Formula & Case & Functional & Remark & Result \\
\hline
intermediate of the gas-phase oxidative addition Ru(CH3)Cp(CO) + CH4 → RuH(CH3)2Cp(CO) & singlet, with both the old and the new bonds & r²SCAN-D4//ωB97X-D3(BJ) & not checked against measurements & relative enthalpy at 298 K (vs. separated reactants) -21.7 kJ mol⁻¹ \\
unpassivated (10$\bar{1}$0) face of wurtzite ZnO & ordered monolayer of the carboxylic acid C12H24O3 (R-COOH → RCOO* + H*, R = 11-hydroxyundecyl, H* on a surface anion) & r²SCAN+rVV10 on rev-vdW-DF2 geometries & this kind of calculation missed its lab check & optimal packing density among 2.98, 3.98 and 4.47 (lowest energy per molecule) 2.98 molecules/nm² \\
α-cristobalite SiO$_{2}$(101) slab terminated by 2.4 OSiMe3 per nm² and 2.4 OH per nm² & one impact of a neutral 50 eV Ar atom, incident along the normal, on a line that passes 1.79 Å from H 0.4 Å above the top and 1.19 Å from H 0.1 Å below the top, slab at 0 K, at the moment of the greatest force on the projectile & r²SCAN+rVV10 on r²SCAN geometries & not checked against measurements; one trajectory, not a mean & potential energy relative to the slab at rest and the projectile at infinity 24.38 eV \\
ligand-exchange equilibrium [CrO$_{2}$(OH)$_{2}$] + C$_{2}$H$_{4}$O$_{2}$ ⇌ [CrO$_{3}$(C$_{2}$H$_{4}$O$_{2}$)] + H$_{2}$O in water & ligand, in any protonation state: acetate & r²SCAN-D4/SMD//B3LYP-D4 with no outer waters & not checked against measurements, and ωB97M-V/SMD's mean absolute error on binding constants is 9.3 log units & common logarithm of the reaction equilibrium constant at 25 °C -4.2 \\